MS2 predicts that Co<sub>3</sub>RhSi<sub>8</sub> (space group P422) (remark: doubtful: it includes the strain energy of another functional's geometry) has an energy relative to the composition-weighted average of CoSi<sub>2</sub> and RhSi<sub>2</sub> in their I4/mcm forms of 21.43 meV per atom.